Calculated properties

Task: estimate the DFT (PBEsol) result for a lone Ir adatom on stepped Zr(0001) at the B step (triangular microfacet) (remark: the same calculation in r2SCAN+rVV10 missed its lab check on barriers).
Answer: hopping barrier on the upper terrace 0.386 eV, hopping barrier along the step's foot 0.082 eV, barrier for descending the step by a hop, from its upper edge 2.003 eV, Ehrlich-Schwoebel barrier by a hop (descent saddle less terrace saddle) 1.560 eV, barrier for descending the step by exchange, from its upper edge 0.215 eV and Ehrlich-Schwoebel barrier by exchange (descent saddle less terrace saddle) -0.228 eV

Q: What does harmonic transition-state theory on r²SCAN+rVV10//rev-vdW-DF2 give for the reaction Ru(CH3C(CH2)CC(CH2)CH3)(dmpd)* → Ru(dmpd)* + CH3C(CH2)CC(CH2)CH3* on Ru(10-11) (dmpd: 2,4-dimethylpentadienyl) (remark: the same calculation in rev-vdW-DF2 missed its lab check on barriers; close to its periodic image, so may depend on the cell's size)?
A: The log10 of the forward rate constant in s⁻¹ (200 °C) is 7.3, the log10 of the forward rate constant in s⁻¹ (300 °C) is 8.4 and the log10 of the forward rate constant in s⁻¹ (400 °C) is 9.2.

Task: estimate the r2SCAN meta-GGA result for an O atom (bonded to 1 In and 3 Zn; 2.62 Å from the defect) at interstitial H (charge -1; as H on metal; nearest metals Zn at 1.6 Å, In at 1.9 Å, In at 2.3 Å, Zn at 3.0 Å and Zn at 3.5 Å) in amorphous In-Ga-Zn oxide (In:Ga:Zn = 3:1:1) (remark: such values missed their lab check; a learned potential made the glass; usually not the lowest form at this charge).
Answer: quadrupole coupling C_Q of ¹⁷O -0.67 MHz and field-gradient asymmetry η 0.53

Task: estimate the PBEsol ΔSCF on r²SCAN geometries result for substitutional N on the P site paired with a P vacancy in gallium phosphide (GaP) (charge +3, atom: P with 4 Ga at 2.34 to 2.41 Å, 3.8 Å from the defect) (remark: such values missed their lab check, which had only other elements; one k-point can split like atoms by about 0.3 eV).
Answer: core-level P 2p binding-energy shift (relative to the perfect crystal) 0.91 eV

Task: estimate the DFT (PBEsol) result for diffusion of the pair of substitutional Cu and a vacancy on Si sites along the (211) twin boundary in C11b WSi2 (remark: not checked against measurements).
Answer: migration barrier (along [1-20]) 1.54 eV and migration barrier (along [21-5]) 1.79 eV

Q: What does rev-vdW-DF2//r²SCAN+rVV10 give for the reaction Zr* + 4 F* + 2 CH3OH(g) → ZrF2(OCH3)2(g) + 2 HF(g) at the added Zr atom (originally bonded to 6 F) on β-ZrF<sub>4</sub>(100) decorated with a single ZrF<sub>4</sub> unit (1.54 nm^2 surface supercell) (remark: r2SCAN+rVV10 missed its lab check on which materials etch)?
A: The overall reaction energy per atom removed is 2.11 eV.

Q: What does harmonic transition-state theory on rev-vdW-DF2 give for the dissociation step *CC(O)CCO → *CC(C)O + *CO on the (100) facet of Ir (remark: this method missed its lab check on barriers)?
A: The log10 of the forward rate constant in s⁻¹ (200 °C) is 9.0, the log10 of the forward rate constant in s⁻¹ (300 °C) is 9.8, the log10 of the forward rate constant in s⁻¹ (400 °C) is 10.3 and the log10 of the backward rate constant in s⁻¹ (300 °C, per site at unit coverages) is 3.0.

Q: What does transition-state theory on rev-vdW-DF2//r²SCAN+rVV10 give for the reaction CoCp(CO)2 → Co(C5H5)(CO)* + CO (neutral ligand's displacement) on SiO<sub>2</sub>(101) surface (α-cristobalite) bearing 4.9 OH/nm² as single silanols (periodic surface cell, 1.63 nm²) (remark: not checked against measurements; the products lie above the transition state)?
A: The log10 of the rate constant of crossing the barrier in s⁻¹ (from the adsorbed state, 300 °C) is -2.8 and the log10 of the rate constant of crossing the barrier in s⁻¹ (from the adsorbed state, 400 °C) is -0.3.

Q: What does r²SCAN+rVV10//rev-vdW-DF2 give for P adlayer on θ-CuAl<sub>2</sub>(101) (Al/Cu termination) (cell cross-section 1.41 nm^2) (remark: not checked against measurements; the surface itself rearranges; may be far too high, as forms that rebuild the surface were set aside)?
A: The mean formation energy per adsorbate (10.7 per nm², against PH3(g) and H2(g)) is -0.63 eV and the mean formation energy per adsorbate (12.8 per nm², against PH3(g) and H2(g)) is -0.54 eV.

Q: What does rev-vdW-DF2 give for Al(acac)(CH3) adsorbed on Rh(100) (acac: acetylacetonate)?
A: The shortest bond from adsorbate Al to surface Rh is 2.57 Å, the shortest bond from adsorbate C to surface Rh is 2.13 Å, the shortest bond from adsorbate O to surface Rh is 2.17 Å, the Al-C bond length within the adsorbate is 1.95 Å, the longest C-C bond length within the adsorbate is 1.51 Å and the Al-O bond length within the adsorbate is 1.86 Å.

Task: estimate the rev-vdW-DF2 result for the reaction Al(CH3)3* → Al(CH3)2* + CH3* on Co(0001) (remark: it probably has a faster way to split; an earlier saddle may be higher; a reactant or product has no intact minimum; further bonds break past the saddle).
Answer: Al-C distance in the transition state (breaking bond) 2.74 Å, magnitude of the transition state's imaginary frequency (rigid slab) 73 cm-1 and net Bader charge on the adsorbate in the transition state 0.34 e

Task: estimate the RPBE result for Ni (Fm-3m) (in tension along [111], other stresses relaxed) (remark: past the first instability in PBEsol).
Answer: true tensile stress (at 15% tensile strain) 27.3 GPa, true tensile stress (at 17.5% tensile strain) 29.0 GPa, true tensile stress (at 20% tensile strain) 30.1 GPa, true tensile stress (at 22.5% tensile strain) 30.7 GPa, true tensile stress (at 25% tensile strain) 30.8 GPa and true tensile stress (at 27.5% tensile strain) 30.6 GPa

Q: What does ωB97M-V//ωB97X-D3(BJ) give for the gas-phase abstraction Rh(MeCp)(chd) + O → Rh(cyclo[CH2CHCHCHCHCH])(MeCp) + OH (chd: 1,3-cyclohexadiene) (remark: this method missed its lab check on activation energies; the saddle lies below the separated products)?
A: The activation enthalpy at 298 K (from separated reactants, triplet path) is -140.8 kJ/mol.

Task: estimate the r2SCAN meta-GGA result for a Hf atom (bonded to 5 O at 1.98 to 2.68 Å and 1 N at 2.10 Å; 2.6 Å from the defect's centre; 2.5 Å into the monoclinic HfO2(001) from the electrode's outer plane) at an O vacancy (1.9 Å into the monoclinic HfO2(001) from the electrode's outer plane) in a stack of monoclinic HfO<sub>2</sub>(001) sandwiched between TaN(001) electrodes (remark: one small model of the interface; the stack has a lower, rebuilt form; atoms move off their sites).
Answer: Bader charge of Hf (ground state) 2.28 e and gain of electrons on the atom with a core hole (in the bands within about 1 eV of the Fermi level) 0.38

Q: What does r²SCAN+rVV10 give for the etch step (*Si)SiF3 + *Ge-F → *Si + *Ge + SiF4(g) (SiF4 leaving, with a neighbour's F; once the site has reacted with 2 F2) on Si<sub>0.5</sub>Ge<sub>0.5</sub>(100)-(2×1) slab with every dimer atom bonded to a single F (site with one Si initially bonded to three F (1.56, 1.59, 1.60 Å) and one Si (2.34 Å), cell area 1.22 nm²) (remark: not checked against measurements; one random arrangement of the alloy; the atom is taken from another neighbour than the equation's)?
A: The reaction energy (to the separated products, at the best site found) is 0.12 eV.

Q: What does DFT (PBEsol) give for HfO<sub>2</sub>:Mg (6.25 cat%) in the monoclinic P21/c phase with compensating V_O on 3.12% of sites (on a (111) polar-phase template at -2% epitaxial strain, in its own energetically favored orientation, one Hf<sub>30</sub>Mg<sub>2</sub>O<sub>62</sub> quasirandom configuration) (remark: not checked against measurements; the monoclinic phase is strongly distorted)?
A: The shortest edge of the pseudocubic cell is 5.037 Å, the middle edge of the pseudocubic cell is 5.123 Å and the longest edge of the pseudocubic cell is 5.286 Å.

Q: What does r²SCAN+rVV10 with PBEsol's Born charges and ε∞ give for a (001) superlattice of anatase TiO2 and HfO2 (2 and 1 cation planes in turn, stress-free, space group C2/c, the ideal anatase cell's axes a ≤ b, single domain at 0 K and fixed strain) (remark: this method missed its lab check)?
A: The permittivity between fields of ±1 MV/cm (normal to the layers) is 20.3, the polarization induced by 1 MV/cm (normal to the layers) is 1.71 μC/cm² and the energy density stored at 1 MV/cm (normal to the layers) is 0.85 J/cm³.

Task: estimate the r²SCAN+rVV10 result for the reaction O-SiH(NMe2)2* + H2O → O-SiH(NMe2)(OH)* + HNMe2 (co-reactant's ligand exchange; following O-H* + SiH(NMe2)3 → O-SiH(NMe2)2* + HNMe2; the grafted Si is bonded to one O of the surface) on hydroxylated m-HfO<sub>2</sub>(-111) with 2.3 terminal and 2.3 bridging OH per nm² (slab area 1.31 nm² per cell) (remark: not checked against measurements).
Answer: adsorption energy before reaction (negative if bound) -1.42 eV and reaction energy (from the separated reactants to the separated products) -1.15 eV

Q: What does rev-vdW-DF2 give for an ordered monolayer of the thiol C7H8S (R-SH → RS* + H*, R = benzyl, H* on a surface anion) on pristine (10-10) surface of wurtzite ZnO (areal density 3.98 nm⁻², 2-molecule supercell) (remark: not checked against measurements)?
A: The reaction energy per molecule (from the uncoated surface and the gas, negative if favourable) is -2.22 eV and the reaction energy per area (from the uncoated surface and the gas, negative if favourable) is -8.8 eV/nm².

Q: What does transition-state theory with Eckart tunneling on r²SCAN-D4//ωB97X-D3(BJ) give for the gas-phase proton-transfer reaction SiBr<sub>3</sub>NH<sub>2</sub> + NH<sub>3</sub> → SiBr<sub>2</sub>(NH<sub>2</sub>)<sub>2</sub> + HBr (remark: the same calculation in ωB97M-V missed its lab check on rates)?
A: The log10 of the rate constant in cm³ molecule⁻¹ s⁻¹ (100 °C, high-pressure limit) is -16.3, the log10 of the rate constant in cm³ molecule⁻¹ s⁻¹ (200 °C, high-pressure limit) is -15.9, the log10 of the rate constant in cm³ molecule⁻¹ s⁻¹ (300 °C, high-pressure limit) is -15.6 and the log10 of the rate constant in cm³ molecule⁻¹ s⁻¹ (400 °C, high-pressure limit) is -15.4.

Task: estimate the HSE06 hybrid DFT result for substitutional C on an O site near the amorphous Al<sub>2</sub>O<sub>3</sub>/amorphous InGaZn<sub>4</sub>O<sub>7</sub> interface (a-InGaZn<sub>4</sub>O<sub>7</sub> side of interface 1, d = 6.6 Å) (remark: one site in one model; shallow levels aren't counted; a nearby site is lower; a lower state of another sort isn't counted; includes a wider rearrangement of the stack).
Answer: stable charge with the Fermi level at the VBM of amorphous InGaZn4O7 6 e and stable charge with the Fermi level at the CBM of amorphous InGaZn4O7 2 e

Task: estimate the ωB97M-V/SMD//B3LYP-D4 result for the second transition state for cleavage of the Si-N bond in the silicon nitride cluster model SiF<sub>3</sub>-NHSiH<sub>3</sub> by aqueous OH⁻ (6 further explicit waters, etchant at 1 mol/L, associative path; at this point: Si-O forms).
Answer: Si-N Wiberg bond order (bond to the leaving group) 0.67, intrinsic atomic orbital charge on the central Si 1.94 e, intrinsic atomic orbital charge on the leaving N -1.18 e and Si-O Wiberg bond order (forming bond) 0.09

Task: estimate the r²SCAN+rVV10 result for one He atom in amorphous SiOₓ with x = 1.5 (modelled as Si44O66) (at one cell's bottleneck, in a ring of 8 Si and 7 O atoms, centred 1.93 Å from the nearest atom of the undisturbed glass, closest contact He to O 2.25 Å) (remark: not checked against measurements; the glass is a bond-switching model).
Answer: barrier to permeation (highest point of the easiest path through the glass, relative to the free gas) 0.48 eV, barrier to diffusion (highest point of the easiest path through the glass, relative to the lowest site) 0.53 eV and zero-point correction to the barrier to permeation 0.05 eV

Task: estimate the PW6B95-D3(BJ)//ωB97X-D3(BJ) result for the gas-phase addition MoOCl4 + H2S → Mo(OH)(SH)Cl4 (remark: not checked against measurements).
Answer: reaction enthalpy at 298 K 68.3 kJ/mol